magnesium oxide (100) (Fm-3m) on a chromium(III) chloride (0001) (R-3) substrate
functional: r²SCAN+rVV10 with HSE06 band edges
valence offset (film less substrate): 1.95 eV
conduction offset (film less substrate): 4.73 eV

calcium oxide (100) (Fm-3m) on a Zn₃Mo₂O₉ (101) (P2₁/m) substrate
functional: r²SCAN+rVV10 with HSE06 band edges
valence offset (film less substrate): 0.711 eV
conduction offset (film less substrate): 1.62 eV

sodium bifluoride (01-12) (R-3m) on a tin dioxide (100) (P4₂/mnm) substrate
functional: r²SCAN+rVV10 with HSE06 band edges
valence offset (film less substrate): -3.83 eV
conduction offset (film less substrate): 2.73 eV

strontium nitride bromide (0001) (R-3m) on a zirconium silicate (100) (I4₁/amd) substrate
functional: r²SCAN+rVV10 with HSE06 band edges
valence offset (film less substrate): 3.01 eV
conduction offset (film less substrate): -0.599 eV

vanadium pentoxide (001) (P2₁/m) on a strontium fluoride (111) (Fm-3m) substrate
functional: r²SCAN+rVV10 with HSE06 band edges
valence offset (film less substrate): -0.626 eV
conduction offset (film less substrate): -6.86 eV

P42/mnm MgF2(101) on Cmce KO(111)
functional: r²SCAN+rVV10 with HSE06 band edges
valence offset (film less substrate): -7.41 eV
conduction offset (film less substrate): -2.01 eV

copper zinc germanium selenide (001) (I-42m) on a boron nitride (100) (F-43m) substrate
functional: r²SCAN+rVV10 with HSE06 band edges
valence offset (film less substrate): 0.963 eV
conduction offset (film less substrate): -4.03 eV

Ga₂AsP (001) (P-4m2) [zincblende (100)] on a copper antimony disulfide (001) (Pnma) substrate
functional: r²SCAN+rVV10 with HSE06 band edges
valence offset (film less substrate): 0.00514 eV
conduction offset (film less substrate): 0.125 eV